Simulation summary

romarchite (SnO)
functional: r2SCAN+rVV10, quasi-harmonic to first order
mean linear thermal expansion from 300 to 1000 K by r2SCAN: 17.9 10⁻⁶/K
thermal pressure coefficient at 300 K by r2SCAN: 1.60 MPa/K
mean Grüneisen parameter at 300 K by r2SCAN: 0.77
mean linear thermal expansion at 300 K by r2SCAN: 17.2 10⁻⁶/K

BiSb (R3m)
functional: r2SCAN+rVV10, quasi-harmonic to first order
mean linear thermal expansion from 300 to 1000 K by r2SCAN: 12.2 10⁻⁶/K
thermal pressure coefficient at 300 K by r2SCAN: 1.20 MPa/K
mean Grüneisen parameter at 300 K by r2SCAN with dispersion forces: 0.981
mean linear thermal expansion at 300 K by r2SCAN: 12.2 10⁻⁶/K

CuGeAsTe (R3m)
functional: r2SCAN+rVV10, quasi-harmonic to first order
mean linear thermal expansion from 300 to 1000 K by r2SCAN: 8.4 10⁻⁶/K
thermal pressure coefficient at 300 K by r2SCAN: 1.51 MPa/K
mean Grüneisen parameter at 300 K by r2SCAN: 0.92
mean linear thermal expansion at 300 K by r2SCAN: 7.8 10⁻⁶/K
thermal expansion along a at 300 K by r2SCAN: 7.4 10⁻⁶/K
thermal expansion along b at 300 K by r2SCAN: 7.4 10⁻⁶/K

SbTe (P-3m1)
functional: r2SCAN+rVV10, quasi-harmonic to first order
mean linear thermal expansion from 300 to 1000 K by r2SCAN: 15.1 10⁻⁶/K
thermal pressure coefficient at 300 K by r2SCAN: 1.33 MPa/K
mean Grüneisen parameter at 300 K by r2SCAN: 1.06
mean linear thermal expansion at 300 K by r2SCAN with dispersion forces: 15.15 10⁻⁶/K